Calculated properties

Calculations on Pm-3m Ba3SnO(100) on Im-3m V(100) with r2SCAN+rVV10 yield an interfacial work of separation of 1.68 J/m2, a closest atomic contact across the interface of 2.73 angstrom and a work function of the film minus that of the substrate of -0.820 eV.